r2SCAN gives tetragonal Ba2AgAu4Sb3 (space group P-4m2) an E_form of -0.66 eV/atom. MACE-MPA-0 (machine-learned potential) predicts that rhombohedral HfSeCl2 (space group R3m) has an E_form of -1.00 eV/atom. r2SCAN gives triclinic Rb2Hg3Pb2S8 (space group P-1) an E_form of -0.50 eV/atom. r2SCAN gives trigonal La6Pt2Au (space group P-31m) an E_form of -0.70 eV/atom. PBEsol predicts that trigonal Ac2S2Te (space group P-3m1) has an E_form of -2.05 eV/atom. PET-OMAD-S (machine-learned potential) predicts that monoclinic ordered Mg0.25Zn0.75Se (space group Cm) (ordered Cm structure with 46% unlike-atom pairs) has an E_form of -0.80 eV/atom. HSE06 gives rhombohedral Cd2InSbO6 (space group R3) an E_form of -1.41 eV/atom. r2SCAN predicts that trigonal ordered Hf0.5Ti1.5Sn (space group P-3m1) has an E_form of -0.32 eV/atom. r²SCAN+rVV10 gives BaO4 (space group P2/m) an E_form of -1.13 eV/atom. r²SCAN+SOC predicts that tetragonal LaPtSn2Si (space group I4mm) has an E_form of -0.72 eV/atom. LDA gives hexagonal Sc4InSnC2 (space group P-6m2) (remark: doubtful: it includes the strain energy of another functional's geometry) an E_form of -0.71 eV/atom. PBEsol predicts that TaMoPt8 (space group Cmmm) has an E_form of -0.31 eV/atom.